In2SbAs (space group P-4m2), Zn substituting for In, 6.25% Zn / PBE+D3 / computed E_LUMO − E_HOMO 0.000 eV
MoGe2 (space group Pnma), W substituting for Mo, 12.5% W / DFT-PBEsol / a-axis length 6.327 Å / lattice parameter b 3.438 Å / length of lattice vector c 8.547 Å / ⟨dNN⟩ (dopant site, 9-fold coordination) 2.663 Å / relative change in volume per atom 0.118 %
hexagonal Ta₂AsP (112̄0) surface (space group #187), 5.0 Å slab / AM05 / mean density of states in a window of roughly ±0.2 eV centred on EF 0.547 states/eV per atom
3R-WS2 (space group R3m), sheet, 1 layer / PET-MAD-S 1.6+D3(BJ) (machine-learned potential) / energy of cleavage 0.51 J/m²
TaNbO5 (space group Pmn21), (100) surface, 9.6 Å film / CHGNet 0.3.0 (machine-learned potential) / surface energy σ 0.54 J/m²
SrS, (001) film, about 9 Å thick / PBE+D3(BJ) / ionisation energy 4.47 eV
tetragonal La₂CaS₄ (space group #122), Y_Ca, substituted fraction x = 1/4 / MACE-MPA-0 (machine-learned potential) / substitutional energy 0.11 eV
trigonal CuRhCs₄C₄ (112̄0) surface (space group #164), 5.6 Å slab / DFT-PBEsol / surface energy σ 0.15 J/m²
monoclinic VTiTa₂O₈ (space group #8) / DFT (LDA) / theoretical density 6.608 g/cm³ / average nearest-neighbor distance 1.882 Å / a-axis length 12.28 Å / lattice parameter b 3.873 Å / length of lattice vector c 6.518 Å / conventional unit-cell parameter β 107.3 °
monoclinic TiNi (space group #11), Ag_Ni, doped with 8.33% silver and biaxially strained by -1.5% in the (010) plane / DFT-PBE / a-axis length 2.883 Å / lattice parameter b 4.158 Å / length of lattice vector c 4.849 Å / ⟨dNN⟩ (dopant site, 11-fold coordination) 2.711 Å / relative change in volume per atom 1.775 %
B1 AlN (001) surface, 8.1 Å slab / rVV10 / surface energy σ 1.54 J/m²
tetragonal Na₂Cs₂TeS (space group #99), As_S, substituted fraction x = 1/4 / DFT-PBE / computed widest gap in the density of states around EF 1.214 eV / computed E_LUMO − E_HOMO 0.181 eV